Compound	Symmetry	Functional	Result	measured
orthorhombic Ga3AsS2	Immm	DFT (PBEsol)	ΔE_f -0.38 eV atom⁻¹	-
orthorhombic SnO2	Pnma	HSE06 hybrid DFT	unit-cell edge length a 7.834 angstrom; b lattice parameter 3.318 angstrom; unit-cell edge length c 5.346 angstrom; density ρ 7.203 g cm⁻³; average nearest-neighbor distance 2.084 angstrom; shortest Sn–X distance (X any atom) 2.071 angstrom	SnO2 (tetragonal, P42/mnm): density 6.9 g/cm³